Calculated properties

| compound | space group | theory | result |
|---|---|---|---|
| Ca1 Pt2 Y1 | Pmn2$_{1}$, orthorhombic | DFT (r2SCAN) | unscreened free-electron (Drude) plasma energy 3.47 eV; lowest plasmon energy 10.05 eV; solar absorptance of an opaque sample 48 %; fraction of daylight transmitted by a 10-nm-thick film 28 %; spectral width of the hyperbolic regime 0.00 eV; average interband contribution to Im(ε) in the 800–2500 nm range 24 |
| CuNb3Se6 | P63/mcm | DFT (r2SCAN) | unscreened free-electron (Drude) plasma energy 2.47 eV; minimum principal-axis bare plasma energy ħω_p,min 1.23 eV; lowest plasmon energy 20.52 eV; solar absorptance of an opaque sample 64 %; fraction of daylight transmitted by a 10-nm-thick film 31 %; spectral width of the hyperbolic regime 0.00 eV |
| S2 Se1 Zr2 | C2/c, monoclinic | DFT (r2SCAN) | unscreened free-electron (Drude) plasma energy 4.09 eV; minimum principal-axis bare plasma energy ħω_p,min 2.88 eV; lowest plasmon energy 19.80 eV; plasmonic quality factor −ε$_{1}$/ε$_{2}$ at 633 nm 0.02; solar absorptance of an opaque sample 53 %; fraction of daylight transmitted by a 10-nm-thick film 61 % |
| Ga12 Ho4 Ni1 | Im-3m, cubic | DFT (r2SCAN) | unscreened free-electron (Drude) plasma energy 3.49 eV; lowest plasmon energy 14.55 eV; plasmonic quality factor −ε$_{1}$/ε$_{2}$ at 633 nm 0.15; solar absorptance of an opaque sample 32 %; fraction of daylight transmitted by a 10-nm-thick film 13 %; average interband contribution to Im(ε) in the 800–2500 nm range 64 |
| Ag1 Pd2 Te6 | C2/m, monoclinic | r2SCAN+rVV10 | unscreened free-electron (Drude) plasma energy 3.42 eV; minimum principal-axis bare plasma energy ħω_p,min 1.90 eV; lowest plasmon energy 16.22 eV; plasmonic quality factor −ε$_{1}$/ε$_{2}$ at 633 nm 0.28; solar absorptance of an opaque sample 41 %; fraction of daylight transmitted by a 10-nm-thick film 28 % |
| Co2RuAl3 | P4/mmm | DFT (r2SCAN) | unscreened free-electron (Drude) plasma energy 4.29 eV; lowest plasmon energy 21.15 eV; plasmonic quality factor −ε$_{1}$/ε$_{2}$ at 633 nm 0.12; solar absorptance of an opaque sample 44 %; fraction of daylight transmitted by a 10-nm-thick film 33 %; average interband contribution to Im(ε) in the 800–2500 nm range 27 |
| Hf3 In1 P1 | Cmcm, orthorhombic | DFT (r2SCAN) | unscreened free-electron (Drude) plasma energy 3.47 eV; minimum principal-axis bare plasma energy ħω_p,min 2.65 eV; lowest plasmon energy 17.40 eV; solar absorptance of an opaque sample 49 %; fraction of daylight transmitted by a 10-nm-thick film 28 %; spectral width of the hyperbolic regime 0.00 eV |
| As1 Ru1 Ti1 | P-62m, hexagonal | DFT (r2SCAN) | unscreened free-electron (Drude) plasma energy 2.55 eV; minimum principal-axis bare plasma energy ħω_p,min 1.79 eV; lowest plasmon energy 21.43 eV; solar absorptance of an opaque sample 45 %; fraction of daylight transmitted by a 10-nm-thick film 16 %; spectral width of the hyperbolic regime 0.00 eV |
| Al3 Au4 Ca2 In1 | P-4m2, tetragonal | DFT (r2SCAN) | unscreened free-electron (Drude) plasma energy 5.29 eV; minimum principal-axis bare plasma energy ħω_p,min 3.07 eV; lowest plasmon energy 8.26 eV; plasmonic quality factor −ε$_{1}$/ε$_{2}$ at 633 nm 0.68; solar absorptance of an opaque sample 28 %; fraction of daylight transmitted by a 10-nm-thick film 27 % |
| C2 Cr3 Ga2 Ta1 | P3m1, trigonal | DFT (r2SCAN) | unscreened free-electron (Drude) plasma energy 2.61 eV; minimum principal-axis bare plasma energy ħω_p,min 1.02 eV; lowest plasmon energy 19.36 eV; solar absorptance of an opaque sample 46 %; fraction of daylight transmitted by a 10-nm-thick film 21 %; spectral width of the hyperbolic regime 0.00 eV |
| Sc6Ni5Zn | Cmmm | DFT (r2SCAN) | unscreened free-electron (Drude) plasma energy 5.31 eV; minimum principal-axis bare plasma energy ħω_p,min 5.10 eV; lowest plasmon energy 13.62 eV; solar absorptance of an opaque sample 41 %; fraction of daylight transmitted by a 10-nm-thick film 47 %; spectral width of the hyperbolic regime 0.00 eV |
| B1 Zr2 | R3m, rhombohedral | DFT (r2SCAN) | unscreened free-electron (Drude) plasma energy 3.28 eV; minimum principal-axis bare plasma energy ħω_p,min 1.82 eV; lowest plasmon energy 17.82 eV; plasmonic quality factor −ε$_{1}$/ε$_{2}$ at 633 nm 0.21; solar absorptance of an opaque sample 41 %; fraction of daylight transmitted by a 10-nm-thick film 26 % |
| Ag1 Ga4 Pd1 Y2 | Amm2, orthorhombic | DFT (r2SCAN) | unscreened free-electron (Drude) plasma energy 3.48 eV; minimum principal-axis bare plasma energy ħω_p,min 2.98 eV; lowest plasmon energy 13.68 eV; plasmonic quality factor −ε$_{1}$/ε$_{2}$ at 633 nm 0.02; solar absorptance of an opaque sample 43 %; fraction of daylight transmitted by a 10-nm-thick film 24 % |
| Pr3 Pt3 Sb4 | I-43d, cubic | DFT (r2SCAN) | unscreened free-electron (Drude) plasma energy 1.47 eV; lowest plasmon energy 14.07 eV; solar absorptance of an opaque sample 55 %; fraction of daylight transmitted by a 10-nm-thick film 30 %; average interband contribution to Im(ε) in the 800–2500 nm range 24 |
| In2 Sr1 | Imma, orthorhombic | DFT (r2SCAN) | unscreened free-electron (Drude) plasma energy 2.93 eV; minimum principal-axis bare plasma energy ħω_p,min 2.37 eV; lowest plasmon energy 10.94 eV; solar absorptance of an opaque sample 41 %; fraction of daylight transmitted by a 10-nm-thick film 14 %; spectral width of the hyperbolic regime 0.00 eV |
| Hf2Ni3AuAl2 | P3m1 | DFT (r2SCAN) | unscreened free-electron (Drude) plasma energy 3.50 eV; minimum principal-axis bare plasma energy ħω_p,min 1.53 eV; lowest plasmon energy 15.90 eV; solar absorptance of an opaque sample 50 %; fraction of daylight transmitted by a 10-nm-thick film 30 %; spectral width of the hyperbolic regime 0.11 eV |
| Mn7C3 | Pnma | DFT (r2SCAN) | unscreened free-electron (Drude) plasma energy 1.48 eV; minimum principal-axis bare plasma energy ħω_p,min 1.12 eV; lowest plasmon energy 22.94 eV; solar absorptance of an opaque sample 46 %; fraction of daylight transmitted by a 10-nm-thick film 21 %; spectral width of the hyperbolic regime 0.00 eV |
| Pd1 Pt6 Ti1 | P4/mmm, tetragonal | DFT (r2SCAN) | unscreened free-electron (Drude) plasma energy 5.42 eV; minimum principal-axis bare plasma energy ħω_p,min 5.12 eV; plasmonic quality factor −ε$_{1}$/ε$_{2}$ at 633 nm 0.32; solar absorptance of an opaque sample 30 %; fraction of daylight transmitted by a 10-nm-thick film 10 %; spectral width of the hyperbolic regime 0.00 eV |
| SrLa3Ni8 | R3m | DFT (r2SCAN) | unscreened free-electron (Drude) plasma energy 2.98 eV; lowest plasmon energy 10.22 eV; solar absorptance of an opaque sample 40 %; fraction of daylight transmitted by a 10-nm-thick film 21 %; spectral width of the hyperbolic regime 0.00 eV; average interband contribution to Im(ε) in the 800–2500 nm range 47 |
| In1 La2 Ni4 Sb3 | P-4m2, tetragonal | DFT (r2SCAN) | unscreened free-electron (Drude) plasma energy 3.98 eV; minimum principal-axis bare plasma energy ħω_p,min 3.31 eV; lowest plasmon energy 14.51 eV; solar absorptance of an opaque sample 49 %; fraction of daylight transmitted by a 10-nm-thick film 33 %; spectral width of the hyperbolic regime 0.00 eV |
| Ag6 P2 Sr1 | P4/mmm, tetragonal | DFT (r2SCAN) | unscreened free-electron (Drude) plasma energy 4.19 eV; minimum principal-axis bare plasma energy ħω_p,min 3.71 eV; lowest plasmon energy 10.89 eV; solar absorptance of an opaque sample 43 %; fraction of daylight transmitted by a 10-nm-thick film 36 %; spectral width of the hyperbolic regime 0.00 eV |
| Pd1 Pt1 Zn2 | Fm-3m, cubic | DFT (r2SCAN) | unscreened free-electron (Drude) plasma energy 7.15 eV; lowest plasmon energy 18.32 eV; plasmonic quality factor −ε$_{1}$/ε$_{2}$ at 633 nm 0.57; solar absorptance of an opaque sample 30 %; fraction of daylight transmitted by a 10-nm-thick film 37 %; average interband contribution to Im(ε) in the 800–2500 nm range 22 |
| LaCo3Ni2 | P6/mmm | DFT (r2SCAN) | unscreened free-electron (Drude) plasma energy 4.31 eV; lowest plasmon energy 9.16 eV; plasmonic quality factor −ε$_{1}$/ε$_{2}$ at 633 nm 0.18; solar absorptance of an opaque sample 39 %; fraction of daylight transmitted by a 10-nm-thick film 23 %; spectral width of the hyperbolic regime 0.00 eV |
| Ag6 Ba1 Sn6 | Immm, orthorhombic | DFT (r2SCAN) | unscreened free-electron (Drude) plasma energy 4.70 eV; minimum principal-axis bare plasma energy ħω_p,min 4.56 eV; lowest plasmon energy 11.70 eV; plasmonic quality factor −ε$_{1}$/ε$_{2}$ at 633 nm 0.51; solar absorptance of an opaque sample 30 %; fraction of daylight transmitted by a 10-nm-thick film 18 % |
| LaNi2AsP | P4/nmm | DFT (r2SCAN) | unscreened free-electron (Drude) plasma energy 3.68 eV; minimum principal-axis bare plasma energy ħω_p,min 2.81 eV; lowest plasmon energy 16.29 eV; solar absorptance of an opaque sample 48 %; fraction of daylight transmitted by a 10-nm-thick film 31 %; spectral width of the hyperbolic regime 0.00 eV |
| Al2 Mg1 Pt2 | Pmmn, orthorhombic | DFT (r2SCAN) | unscreened free-electron (Drude) plasma energy 5.86 eV; minimum principal-axis bare plasma energy ħω_p,min 5.19 eV; lowest plasmon energy 17.93 eV; plasmonic quality factor −ε$_{1}$/ε$_{2}$ at 633 nm 1.1; solar absorptance of an opaque sample 29 %; fraction of daylight transmitted by a 10-nm-thick film 40 % |
| Cu1 Mg6 Si1 | Amm2, orthorhombic | DFT (r2SCAN) | unscreened free-electron (Drude) plasma energy 5.47 eV; minimum principal-axis bare plasma energy ħω_p,min 5.22 eV; lowest plasmon energy 12.32 eV; plasmonic quality factor −ε$_{1}$/ε$_{2}$ at 633 nm 0.98; solar absorptance of an opaque sample 23 %; fraction of daylight transmitted by a 10-nm-thick film 20 % |
| Ga2 Ir1 Zn1 | Cmcm, orthorhombic | DFT (r2SCAN) | unscreened free-electron (Drude) plasma energy 4.84 eV; minimum principal-axis bare plasma energy ħω_p,min 3.09 eV; lowest plasmon energy 16.62 eV; solar absorptance of an opaque sample 47 %; fraction of daylight transmitted by a 10-nm-thick film 28 %; spectral width of the hyperbolic regime 0.00 eV |
| Pd4 Zn3 Zr2 | C2/m, monoclinic | DFT (r2SCAN) | unscreened free-electron (Drude) plasma energy 3.26 eV; minimum principal-axis bare plasma energy ħω_p,min 2.30 eV; lowest plasmon energy 12.76 eV; plasmonic quality factor −ε$_{1}$/ε$_{2}$ at 633 nm 0.02; solar absorptance of an opaque sample 43 %; fraction of daylight transmitted by a 10-nm-thick film 25 % |
| Gd2 Ni7 | R-3m, rhombohedral | DFT (r2SCAN) | unscreened free-electron (Drude) plasma energy 2.82 eV; minimum principal-axis bare plasma energy ħω_p,min 2.32 eV; plasmonic quality factor −ε$_{1}$/ε$_{2}$ at 633 nm 0.24; solar absorptance of an opaque sample 37 %; fraction of daylight transmitted by a 10-nm-thick film 20 %; average interband contribution to Im(ε) in the 800–2500 nm range 47 |
| Ga1 N1 Sc3 | Pm-3m, cubic | DFT (r2SCAN) | unscreened free-electron (Drude) plasma energy 3.10 eV; lowest plasmon energy 0.69 eV; onset of interband transitions 1.10 eV; optical transparency window width ΔE above the plasmon 0.41 eV; solar absorptance of an opaque sample 52 %; fraction of daylight transmitted by a 10-nm-thick film 24 % |
| Nb1 Ru2 Sc1 | Pmma, orthorhombic | DFT (r2SCAN) | unscreened free-electron (Drude) plasma energy 4.23 eV; minimum principal-axis bare plasma energy ħω_p,min 3.60 eV; lowest plasmon energy 11.47 eV; solar absorptance of an opaque sample 43 %; fraction of daylight transmitted by a 10-nm-thick film 14 %; spectral width of the hyperbolic regime 0.00 eV |